α-Si3N4, sulfur on the nitrogen site (site 1 of 4), substituted fraction x = 1/16; GGA-PBEsol; substitution energy E_sub 5.5 eV
PbSiC2 (space group P3m1, No. 156), aluminum on the silicon site (site 2 of 3), substituted fraction x = 1/9; PET-OMat-S+D3(BJ) (machine-learned potential); substitution energy E_sub 0.1 eV
Sn2CSi (space group P-4m2, No. 115), gallium on the tin site, substituted fraction x = 1/16; GGA-PBEsol; substitution energy E_sub -0.2 eV
SiGe (space group I-4m2), P substituting for Si (next to 2 Ge and 2 Si), 1 in 15; GGA-PBE (remark: doubtful: it includes the strain energy of another functional's geometry); substitution energy E_sub 0.4 eV
Al3Ga4As7 (space group P1, No. 1), selenium on the arsenic site (site 6 of 7), substituted fraction x = 1/14; LDA (remark: doubtful); substitution energy E_sub 0.3 eV
Al2Ti (space group I41/amd, No. 141), silicon on the aluminum site (next to 6 Al and 6 Ti), substituted fraction x = 1/16; LDA; substitution energy E_sub -0.1 eV
HgS (space group P63mc, No. 186), arsenic on the sulfur site (site 1 of 2), biaxial ε∥ = +0.75% on (0001), doping level 1/16; MACE-MPA-0 (machine-learned potential); substitution energy E_sub 0.8 eV
V2CN (space group P4/mmm, No. 123), boron on the carbon site, substituted fraction x = 1/8; PET-MAD-S 1.6 (machine-learned potential); substitution energy E_sub 0.0 eV
CuGaI4 (space group I-4), Cd substituting for Cu, 1 in 5; GGA-PBE (remark: doubtful: it includes the strain energy of another functional's geometry); substitution energy E_sub 0.3 eV
Ga3ScMg2O8 (space group Cm, No. 8), lead on the gallium site (site 3 of 3), substituted fraction x = 1/6; PET-OMat-S (machine-learned potential); substitution energy E_sub 4.3 eV
ordered W0.5Mo0.5SSe (space group P3m1, No. 156), nitrogen on the sulfur site (next to 3 W), substituted fraction x = 1/8; PET-MAD-S 1.6+D3(BJ) (machine-learned potential); substitution energy E_sub 1.5 eV
In2GaAl2N5 (space group R3m), Mg substituting for In (site 2 of 2), 1 in 6; MACE-MPA-0 (machine-learned potential); substitution energy E_sub -1.0 eV
BiHgCa (space group F-43m, No. 216), zinc on the mercury site, substituted fraction x = 1/8; PET-MAD-S 1.6 (machine-learned potential); substitution energy E_sub 0.1 eV
LaBa2SbO6 (space group R-3, No. 148), zinc on the lanthanum site, substituted fraction x = 1/4; GGA-PBEsol; substitution energy E_sub 7.3 eV
Ge5Si3 (space group P3m1), Bi substituting for Ge (site 4 of 5), 1 in 45; GGA-PBE (remark: doubtful); substitution energy E_sub 1.3 eV
ordered Ga0.5Al0.5Sb (space group R3m, No. 160), cadmium on the aluminum site, substituted fraction x = 1/7; r²SCAN (remark: doubtful: it includes the strain energy of another functional's geometry); substitution energy E_sub 0.9 eV
CoNi3Si8 (space group Pmmm), Sb substituting for Si (next to 4 Ni), 1 in 16; GGA-PBEsol; substitution energy E_sub 2.0 eV
ordered CdZnSi0.5Ge0.5S4 (space group C2/m, No. 12), antimony on the germanium site, substituted fraction x = 1/4; optB88-vdW (remark: doubtful: it includes the strain energy of another functional's geometry); substitution energy E_sub 0.2 eV
ZnLi3 (space group Fm-3m, No. 225), arsenic on the zinc site, substituted fraction x = 1/8; optB88-vdW; substitution energy E_sub -2.3 eV
ordered ZrS1.5Se0.5 (space group P3m1, No. 156), arsenic on the sulfur site (site 2 of 3), substituted fraction x = 1/12; PBE+D2 (remark: doubtful: it includes the strain energy of another functional's geometry); substitution energy E_sub 2.3 eV
ordered Mg0.5Zn0.5O (space group P4/mmm, No. 123), aluminum on the magnesium site, substituted fraction x = 1/8; GGA-PBEsol (remark: doubtful); substitution energy E_sub 1.1 eV
Sn2Si5Ge7 (space group Cm, No. 8), boron on the silicon site (site 3 of 3), substituted fraction x = 1/10; MACE-MPA-0 (machine-learned potential); substitution energy E_sub 1.4 eV
A15 Cr3Si, germanium on the silicon site, substituted fraction x = 1/8; r2SCAN+rVV10; substitution energy E_sub 0.9 eV
zeta′-SnAu5, antimony on the tin site, substituted fraction x = 1/4; r²SCAN (remark: doubtful); substitution energy E_sub 0.4 eV